Simulation summary

B4N3P (R-3m), 2D form, 5 layers | HSE06@PBE (remark: doubtful) | E_vac − E_CBM 2.78 eV
BiSb3Te6 (Cm), 2D form, 1 layer | PBE+D3(BJ) | E_vac − E_CBM 4.20 eV
ordered Mg0.5Zn0.5O(010) slab (Pmc2_1), 22.4 Å film | HSE06@PBE | E_vac − E_CBM 3.06 eV
Li4NH, (001) film, about 10 Å thick | PBE0@PBE | E_vac − E_CBM 1.04 eV
Ga4AlAs5 (I-4), (100) surface, 9.0 Å film | DFT (PBEsol) | E_vac − E_CBM 4.08 eV
In4TeSeS2 (Cm), 2D form, 2 layers | HSE06@PBE (remark: doubtful) | E_vac − E_CBM 4.02 eV
ZrTiN2O(010) slab (Cc), 5.4 Å film | DFT (PBE) | E_vac − E_CBM 3.85 eV
ordered In0.5Ga0.5Se (P6_3mc), 2D form, 3 layers | r²SCAN+D3(BJ) (remark: doubtful) | E_vac − E_CBM 4.86 eV
platinum sulfide (PtS2) (P-3m1), 2D form, 2 layers | DFT-LDA | E_vac − E_CBM 4.72 eV
alpha-PbO (P4/nmm), 2D form, 2 layers | r²SCAN+rVV10 | E_vac − E_CBM 2.17 eV
BiInSb4Te9 (Cm), 2D form, 1 layer | PBE+D3(BJ) (remark: doubtful) | E_vac − E_CBM 4.55 eV
ordered Mg0.75Zn0.25O(110) slab (P4/mmm), 6.3 Å film | DFT (PBE) | E_vac − E_CBM 1.99 eV
indium nitride (InN) (F-43m), (110)-oriented surface, 3.6 Å film | DFT-LDA | E_vac − E_CBM 4.72 eV [expt.: InN (P63mc): electron affinity = 5.8 eV]
wurtzite GaAs(10-10) slab (P6_3mc), 14.1 Å film | DFT (PBE) | E_vac − E_CBM 4.20 eV [expt.: GaAs (F-43m): electron affinity = 4.07 eV (300 K)]
In3P2As(11-20) slab (P3m1), 8.3 Å film | DFT-LDA | E_vac − E_CBM 4.19 eV
ordered InAs0.5Sb0.5(11-20) slab (P3m1), 8.9 Å film | DFT (PBEsol) | E_vac − E_CBM 3.96 eV
strontium tin sulfide (SrSnS2) (P2_1/c), (010)-oriented surface, 11.7 Å film | r2SCAN meta-GGA | E_vac − E_CBM 2.05 eV
zinc blende AlAs(110) slab (F-43m), 10.1 Å film | r2SCAN meta-GGA | E_vac − E_CBM 4.45 eV [expt.: AlAs (F-43m): electron affinity = 3.5 eV (approximate value)]
zinc blende BN(110) slab, 12.8 Å film | DFT (PBE) | E_vac − E_CBM 4.17 eV [expt.: BN (cubic, F-43m): electron affinity = -0.3 eV]
cubic AlN(110) slab (F-43m), 4.6 Å film | r2SCAN meta-GGA | E_vac − E_CBM 3.29 eV [expt.: AlN (wurtzite, P63mc): electron affinity = 1.9 eV (298 K)]
InScO3 (C2/m), (100) surface, 11.5 Å film | DFT (PBE) | E_vac − E_CBM 4.18 eV
In2Al3AsSb4(11-20) slab (R3m), 4.4 Å film | DFT (PBE) | E_vac − E_CBM 3.71 eV
Al4GeO8 (C2/m), (001) surface, 22.9 Å film | DFT (PBEsol) | E_vac − E_CBM 4.92 eV
WSeTe (P63mc), sheet, 2 layers | rev-vdW-DF2 (remark: doubtful) | E_vac − E_CBM 4.68 eV
InGaPAs (R3m), (11-20) surface, 8.1 Å film | PW91 | E_vac − E_CBM 3.81 eV
WS2, neutral W vacancy in a sheet, under +1.2% of biaxial strain in its plane, 36-atom cell | DFT (PBE) | E_vac − E_CBM 5.37 eV
ZrPtS2Se2 (Pm), 2D form, 1 layer | r²SCAN+D3(BJ) (remark: doubtful) | E_vac − E_CBM 4.87 eV
ordered In0.5Ga0.5N, (11-20)-oriented slab, about 8 Å thick (on the ordered crystal's own axes) | DFT (PBEsol) | E_vac − E_CBM 4.70 eV
anhydrite (CaSO4), (100)-oriented surface, 10.5 Å film | r2SCAN meta-GGA | E_vac − E_CBM 1.33 eV
ordered PbSe0.5Te0.5(100) slab (C2/m), 14.5 Å film | DFT (PBEsol) | E_vac − E_CBM 3.63 eV
RhF3 (R-3c), (11-20) surface, 4.9 Å film | DFT (PBEsol) | E_vac − E_CBM 6.81 eV
C, substitutional P in a sheet, 3.12% P | PW91 | E_vac − E_CBM 4.28 eV